Simulation summary

PBE+D3(BJ) gives a 2D sheet of monoclinic SnHgSe2 in Cm, No. 8 (3-layer-thick film) an average nearest-neighbor distance ⟨dNN⟩ of 2.648 angstrom, a thickness d from the bottommost to the topmost atom of 12.56 angstrom and a mean interlayer spacing ⟨d⟩ of 4.611 angstrom.

DFT (PBE) gives the (010) surface of CaZn3Se4 in Amm2 (10.1 Å film) an average nearest-neighbor distance ⟨dNN⟩ of 2.422 angstrom, a separation of the film's two opposite outermost atomic planes of 9.299 angstrom and a minimum distance between any two atoms of 2.344 angstrom.